First-principles data

Formula, System, Theory, Remark, Zn 1s BE shift (initial state only) vs. mean Zn BE of the defect-free film [eV], Initial-state Zn 1s core-level binding energy shift relative to the same atom in the defect-free structure [eV]
a-InGaZnO₄, "Zn atom (bonded to 4 O; 3.38 Å from the defect) at interstitial H (charge -1; as H on metal; nearest metals In at 1.9 Å, Zn at 2.1 Å, Ga at 2.1 Å, Zn at 2.3 Å and In at 3.1 Å)", r2SCAN, "not checked against measurements; a learned potential made the glass; usually not the lowest form at this charge; without the cell's charged background, about 0.2 eV higher per unit of positive charge; with the core hole its sign may differ", -0.13, -0.14